CrTiCO (Cm)
functional: GGA-PBEsol
mean distance from the O site to its 6 nearest neighbours: 2.234 Å